NaCa4Ta3O12 (space group Im-3m) was studied in r2SCAN (remark: doubtful), where its hole mass (harmonic mean over directions) equals 2.964 m_e. rhombohedral Mg2Pb3SSe4 (space group R3m) was studied in r2SCAN, where its hole mass (harmonic mean over directions) equals 1.137 m_e. Within r2SCAN, hexagonal silica (SiO2) (space group P6_322) (-0.8% uniaxial deformation along [11-20]) is found to have a hole mass (harmonic mean over directions) of 1.681 m_e, a median energy of the optical transitions of 14.37 eV, an energy relative to the unstrained cell of 0.381 meV/atom and a uniaxial stress, positive in tension of -0.566 GPa. Within r2SCAN, kyanite (Al2SiO5) (space group P-1) (-2.4% uniaxial strain along [100], other dimensions held) is found to have a hole mass (harmonic mean over directions) of 2.547 m_e, an energy relative to the unstrained cell of 7.174 meV/atom and a uniaxial stress, positive in tension of -10.22 GPa. monoclinic AuP3O8 (space group C2/m) was studied in PBEsol (remark: doubtful: two programs disagree under PBEsol), where its hole mass (harmonic mean over directions) equals 5.955 m_e. Li2ZnBr2I2 (space group P1) was studied in PBEsol, where its hole mass (harmonic mean over directions) equals 0.995 m_e. triclinic C4H6N2S4 (space group P-1) (1 GPa) was studied in rVV10 (remark: doubtful), where its hole mass (harmonic mean over directions) equals 4.378 m_e. MgCdMn2Te4 (space group R3m) was studied in HSE12s (remark: not the ground state), where its hole mass (harmonic mean over directions) equals 0.332 m_e and its largest spin moment on one atom equals 4.767 μB. Within HSE06+D3, orthorhombic carbon ditelluride (CTe2) (space group Pbcn) ((001) plane strained biaxially by +2.4%, remaining dimensions unchanged) (remark: doubtful) is found to have a hole mass (harmonic mean over directions) of 0.571 m_e. rhombohedral CaZnAsI (space group R-3m) (shear strain of +1.8% between the [1-100] and [0001] directions) was studied in rev-vdW-DF2, where its hole mass (harmonic mean over directions) equals 0.282 m_e, its energy relative to the unstrained cell equals 0.218 meV/atom and its shear stress equals 0.140 GPa. Within optB88-vdW, CsNaBr2 (space group P4/nmm) (-0.75% biaxial strain in the (001) plane) is found to have a hole mass (harmonic mean over directions) of 1.290 m_e. Within HSE06, cubic Ca2NbIrO6 (space group Fm-3m) (remark: doubtful) is found to have a hole mass (harmonic mean over directions) of 1.398 m_e. triclinic C8H26Al2N4 (space group P-1) (-1% (001) biaxial strain) was studied in r²SCAN+D3(BJ)-ATM, where its hole mass (harmonic mean over directions) equals 2.940 m_e, its energy relative to the unstrained cell equals 0.098 meV/atom and its mean in-plane stress, positive in tension equals -0.210 GPa. Within r2SCAN, K2TeO4 (space group I4/mmm) is found to have a hole mass (harmonic mean over directions) of 2.209 m_e, a shear modulus (Hill average) of 43.61 GPa, a Young's modulus (Hill average) of 110.3 GPa, an elastic constant C11 of 222.1 GPa and an elastic constant C12 of 26.62 GPa. Within PBEsol, rhombohedral InGa3Al2N6 (space group R3) (-1% (11-20) biaxial strain) is found to have a hole mass (harmonic mean over directions) of 0.543 m_e, an energy relative to the unstrained cell of 2.720 meV/atom and a mean in-plane stress, positive in tension of -3.634 GPa. Within mBEEF, monoclinic bismuth selenoiodide (BiSeI) (space group P2_1/m) ((100) plane strained biaxially by +1%, remaining dimensions unchanged) is found to have a hole mass (harmonic mean over directions) of 2.058 m_e. Within LDA, trigonal CaVAsO6 (space group P312) (remark: doubtful) is found to have a hole mass (harmonic mean over directions) of 4.228 m_e. monoclinic C5FeO5 (space group C2/c) (-1.2% (100) biaxial strain) was studied in HSE06+D3 (remark: doubtful), where its hole mass (harmonic mean over directions) equals 6.547 m_e. C14H24Si2 (space group C2/m) (at 1.5 GPa) was studied in r²SCAN+D3(BJ) (remark: doubtful), where its hole mass (harmonic mean over directions) equals 2.253 m_e. Within TASK, C6H4BCl3N2Se (space group C2/m) (at 3 GPa) (remark: doubtful) is found to have a hole mass (harmonic mean over directions) of 1.993 m_e. Within TASK, triclinic C4H10Se (space group P1) is found to have a hole mass (harmonic mean over directions) of 4.437 m_e. Within PBEsol, tetragonal Rb2MgF2I2 (space group I4/mmm) (remark: doubtful) is found to have a hole mass (harmonic mean over directions) of 0.874 m_e. Within r2SCAN, Li2Si3O7 (space group Pbcm) (-1.6% uniaxial strain along [100]) (remark: doubtful) is found to have a hole mass (harmonic mean over directions) of 5.058 m_e. tetragonal LaVO4 (space group I41/amd) (-1% uniaxial strain along [100]) was studied in SOGGA (remark: doubtful), where its hole mass (harmonic mean over directions) equals 1.425 m_e. Na2MnSiSe4 (space group P-4) was studied in PBEsol (remark: doubtful: it relaxed to a cell whose proportions differ from the given one's by over 8%), where its hole mass (harmonic mean over directions) equals 4.624 m_e and its largest spin moment on one atom equals 4.034 μB. Within TASK, tetragonal BaCuPSe4 (space group I-4) is found to have a hole mass (harmonic mean over directions) of 1.125 m_e. monoclinic ordered In0.125Ga0.125Al0.75P (space group Cm) was studied in optPBE-vdW, where its hole mass (harmonic mean over directions) equals 0.382 m_e. Within PBEsol, SrAg2Te2 (space group C2/c) (remark: doubtful) is found to have a hole mass (harmonic mean over directions) of 0.382 m_e. Within r²SCAN+rVV10, P4SO6 (space group P21/c) (at 3 GPa) is found to have a hole mass (harmonic mean over directions) of 0.672 m_e. Within r²SCAN-L, AsAl4B3N8 (space group P3m1) is found to have a hole mass (harmonic mean over directions) of 3.031 m_e. tetragonal NaHg2GaS4 (space group I-42m) (+2.25% (001) biaxial strain) was studied in SOGGA, where its hole mass (harmonic mean over directions) equals 0.299 m_e, its energy relative to the unstrained cell equals 2.653 meV/atom and its mean in-plane stress, positive in tension equals 0.797 GPa. Within PBEsol, rhombohedral Pb4ZnSeTe4 (space group R3m) is found to have a hole mass (harmonic mean over directions) of 0.464 m_e.